[r2SCAN+U] perovskite HoVO3: shear modulus = 91 GPa, Young's modulus = 238 GPa
[the study of doping limits (r2SCAN, against HSE06's band edges)] monoclinic PrTa3O9 in P2_1/m, No. 11: n-type doping limit below the conduction-band bottom = 0.07 eV, p-type doping limit above the valence-band top = 2.19 eV
[HSE06] rhombohedral HgGa4As4Se in R3m, No. 160: computed least direct gap = 0.90 eV
[r2SCAN+rVV10] orthorhombic Rb2Bi3 in Immm, No. 71: energy of formation = -0.37 eV/atom
[HSE06] rhombohedral MgTiN2 in R-3m, No. 166: computed least direct gap = 2.59 eV, density = 4.30 g/cm³, energy above competing phases = -122 meV/atom
[the study of a defect (r2SCAN, against HSE06's band edges)] moganite (SiO2) in C2/c, interstitial Se: interstitial's formation energy in mid-gap, from its element = 4.49 eV
[the study of a defect (r2SCAN, against HSE06's band edges, with one trapped carrier's self-interaction removed)] monoclinic LaNb7O12 in P2_1/c, No. 14, interstitial Zn atom: defect's formation energy in mid-gap, under the growth that favours it = 1.81 eV, interstitial's formation energy in mid-gap, from its element = 1.81 eV
[HSE06] SrMgO2 in P3121: computed band gap = 4.79 eV